First-principles data

[DFT-PBEsol] Au1 P1 Sr1(11-20) slab in P-6m2, No. 187, 10.6 Å slab: work function Φ = 3.5 eV
[MACE-MPA-0 (machine-learned potential)] Ir1 Ru4 Sc6 in Imm2, No. 44: bulk modulus = 123 GPa
[DFT-PBEsol] P1 S4 Sr1(001) slab in P-1, No. 2, 14.9 Å slab: γ_surf = 0.2 J m⁻²
[SCAN+rVV10] Hg1 Mg2 Se4 Zn1 in I-42m, No. 121: ΔHf = -0.9 eV/atom
[SevenNet-0 (machine-learned potential)] ZrTa7Al4C4 in Cm: Hill shear modulus = 53.46 GPa, Hill-averaged Young's modulus = 144.1 GPa, highest phonon frequency at q = 0 for the cell used in the calculation = 619.2 cm⁻¹, ΔH_mix relative to Ta2AlC (P63/mmc) and Zr2AlC (P63/mmc) = 0.509 meV/atom, Poisson's ratio (Voigt–Reuss–Hill average) = 0.347, polycrystalline longitudinal sound velocity = 4.653 km/s
[r2SCAN+rVV10+SOC] Ba2Au3Sn4Ge in P-4m2, neutral Sn vacancy (site 1 of 3), 30-atom cell, from the pure elements (remark: doubtful: it includes the strain energy of another functional's geometry): formation enthalpy = 1.2 eV
[hybrid DFT (HSE06)] RuRh3 in I4/mmm, (100) surface, 3.8 Å film: work function Φ = 4.8 eV
[DFT (r2SCAN)] ordered TaW0.5Mo0.5 in F-43m, No. 216, Nb dopant on a Mo site, on 1 of 8 sublattice sites: energy of substitution = 0.2 eV
[DFT (r2SCAN)] TaNi3 in Pm-3n, Cu substituting for Ni, 1 in 24: density of states within about 0.4 eV of the Fermi energy = 0.797 states/eV per atom
[hybrid DFT (HSE06)] Al3 Ga2 In2 Sb7 in Imm2, No. 44, neutral Ga-on-In antisite defect, 28-atom cell, chemical potentials of the pure elements: formation enthalpy = 0.0 eV
[hybrid DFT (HSE06)] O4 Ta1 Ti1 in P21/c, No. 14, neutral Ta-on-Ti antisite defect, 36-site supercell: net spin magnetisation per cell = 6.976 Bohr magnetons
[MVS] La4 Sc1 in I4/mmm, No. 139: computed bandgap = 0.0 eV
[TPSS] Hg1 S1 Se2 Zn2 in P3m1, No. 156, Ga dopant on a Hg site, on 1 of 4 sublattice sites (remark: doubtful: it includes the strain energy of another functional's geometry): energy of substitution = -0.4 eV
[DD-r2SCANH] orthorhombic barium orthosilicate: computed largest spacing between adjacent energy levels near the Fermi level = 7.793 eV, computed highest occupied to lowest unoccupied eigenvalue gap = 7.793 eV
[rVV10] Hf6 Mn1 Sn2 in P-62m, No. 189, neutral Sn vacancy defect, 27-atom cell, chemical potentials of the pure elements (remark: doubtful: it includes the strain energy of another functional's geometry): formation enthalpy = 3.0 eV
[DFT (LDA)] tantalum disulfide (TaS2) in R-3m, No. 166, Br dopant on a S site (site 2 of 2), on 1 of 16 sublattice sites: energy of substitution = 0.3 eV